Simulation summary

Within r²SCAN, a freestanding 1.06 nm (100) film of TiN (titanium nitride) (space group Fm3̄m) (5 layers of atoms, upper face decorated with ordered fluorine adatoms at an areal density of 5.6 nm⁻²) (remark: not checked against measurements) is found to have a surface binding energy per adsorbed F atom with respect to ½ F₂ (negative if favourable, not ZPE-corrected) of -4.41 eV.
Within RPBE on rescaled r²SCAN geometries, a freestanding 3.07 nm (111) film of Al₃Sc (scandium trialuminide) (space group Pm3̄m) (13 layers of atoms, upper face decorated with ordered fluorine adatoms at an areal density of 3.5 nm⁻²) (remark: not checked against measurements) is found to have a surface binding energy per adsorbed F atom with respect to ½ F₂ (negative if favourable, not ZPE-corrected) of -4.11 eV.
Within PBEsol on rescaled r²SCAN geometries, a freestanding 1.24 nm (010) film of TiSi₂ (titanium disilicide) (space group Fddd) (shortest axis: a, longest axis: c, atomic layers: 18, termination: Si on both faces (cut 0.72 Å above the next Ti layer), top-face adsorbate: ordered F, coverage: 4.9 atoms/nm²) (remark: not checked against measurements) is found to have a surface binding energy per adsorbed F atom with respect to ½ F₂ (negative if favourable, not ZPE-corrected) of -4.22 eV.
Within PBEsol on rescaled r²SCAN geometries, a free-standing 0.75 nm thick (101) film of CuAl2 (space group I4/mcm) (12 atomic layers, both faces Al-terminated and cut 0.34 Å above the next Cu layer, with 4.3 F atoms/nm² adsorbed in an ordered layer on the top face) (remark: not checked against measurements) is found to have a surface binding energy per adsorbed F atom with respect to ½ F₂ (negative if favourable, not ZPE-corrected) of -4.16 eV.